Calculated properties

compound & space group & case & functional & remark & bulk modulus [GPa] \\
\hline
LiFeO$_{3}$ & R$\bar{3}$ & - & MACE-MPA-0+D3(BJ) (machine-learned potential) & - & 81 \\
Hf$_{7}$Te & Fm$\bar{3}$m & - & MACE-MPA-0 (machine-learned potential) & - & 105 \\
TlScF$_{6}$ & R$\bar{3}$ & - & r²SCAN & - & 18 \\
CuAu3Ag2In4Sn2 & Pmm2 & - & PET-MAD-S 1.6 (machine-learned potential) & - & 72 \\
LiScNbCoCu2Al3 & Pm & - & r²SCAN & - & 105 \\
CrIr4Rh2Pd & P-4m2 & - & PET-OMat-S (machine-learned potential) & - & 273 \\
PbMgLa2O5 & Immm & - & MACE-MPA-0 (machine-learned potential) & - & 103 \\
FeCu8 & I4/mmm & - & SevenNet-0 (machine-learned potential) & - & 132 \\
ZrHf$_{2}$S & Cmcm & - & GGA-PBEsol & - & 137 \\
USbTe & P4/nmm & - & MACE-MPA-0 (machine-learned potential) & - & 64 \\
V3Mn5Co3Zn & P3m1 & - & SevenNet-l3i5 (machine-learned potential) & - & 193 \\
TiW$_{2}$Cu & P4mm & - & EAM (force field) & doubtful: it relaxed to a cell whose proportions differ from the given one's by over 8% & 185 \\
TaRh & R$\bar{3}$m & - & GGA-PBEsol & - & 239 \\
ZrIr$_{2}$Si$_{2}$ & I4/mmm & - & GGA-PBEsol & - & 229 \\
AgAlO$_{2}$ & R$\bar{3}$m & in the AgGaO$_{2}$ lattice & SevenNet-0 (machine-learned potential) & - & 106 \\
Nb$_{5}$Fe$_{4}$Au & P4/mmm & - & MACE-MPA-0 (machine-learned potential) & - & 175 \\